Computed values

InCrO4Cl in C2/m; G₀W₀@r²SCAN; theoretical G₀W₀ quasiparticle band gap 4.42 eV
ZnInAlSe4 in I-4; G₀W₀@r²SCAN; theoretical G₀W₀ quasiparticle band gap 2.92 eV
ThTe2I2 in C2/m; G₀W₀@r²SCAN; theoretical G₀W₀ quasiparticle band gap 1.78 eV
cotunnite (lead chloride) in Pnma; G₀W₀@r²SCAN; theoretical G₀W₀ quasiparticle band gap 4.76 eV; vs expt.: band gap = 4.88 eV (orthorhombic, 298 K)
Ga2Al2SeS5 in Pmc21; G₀W₀@r²SCAN; theoretical G₀W₀ quasiparticle band gap 3.73 eV
RbYO2 in R-3m; G₀W₀@r²SCAN; theoretical G₀W₀ quasiparticle band gap 6.03 eV
ZnInIO6 in P42nm; G₀W₀@r²SCAN; theoretical G₀W₀ quasiparticle band gap 2.82 eV
PtP2S6 in C2; G₀W₀@r²SCAN; theoretical G₀W₀ quasiparticle band gap 1.95 eV